First-principles data

GGA-PBEsol gives the (100) surface of CrMn2Se3 (Immm) (7.4 Å film) a specific surface energy of 0.81 J m-2.
GGA-PBEsol gives TiGeSi(001) (P2/c) (film thickness 4.3 Å) a specific surface energy of 1.79 J m-2.
RPBE gives the (010) surface of TaW (Cmmm) (6.9 Å film) (remark: doubtful: it includes the strain energy of another functional's geometry) a specific surface energy of 2.64 J m-2.
GGA-PBE gives PdCoFe2(110) (P4/mmm) (film thickness 3.9 Å) a specific surface energy of 1.95 J m-2.
MACE-MPA-0 (machine-learned potential) gives B20 CoSi(001) (film thickness 8.8 Å) a specific surface energy of 1.99 J m-2.
GGA-PBEsol predicts that the (010) surface of CuAl3 (C2/m) (8.3 Å film) has a specific surface energy of 1.11 J m-2.
PET-OMAD-S (machine-learned potential) gives Mo5W2(100) (C2/m) (film thickness 14.0 Å) a specific surface energy of 3.54 J m-2.
As measured, CdO (Fm-3m) has a mean surface energy of 0.5 J/m² (rough surface enthalpy from heat of dissolution of powder, heat of solution calorimetry). r2SCAN+rVV10 predicts that wurtzite CdO(11-20) (film thickness 3.6 Å) (remark: doubtful: it includes the strain energy of another functional's geometry) has a specific surface energy of 0.83 J m-2.
GGA-PBE gives SnNiRuSi(100) (Pmn21) (film thickness 3.7 Å) a specific surface energy of 1.22 J m-2.
optB86b-vdW gives the (100) surface of IrO2 (P42/mnm) (4.5 Å film) (remark: doubtful: it includes the strain energy of another functional's geometry) a specific surface energy of 2.22 J m-2.
r²SCAN predicts that the (0001) surface of SnO2 (P3221) (10.4 Å film) has a specific surface energy of 0.68 J m-2.
GGA-PBE gives Pt2Mo-type Ni2V(001) (Immm) (film thickness 3.8 Å) (remark: doubtful: it includes the strain energy of another functional's geometry) a specific surface energy of 2.66 J m-2.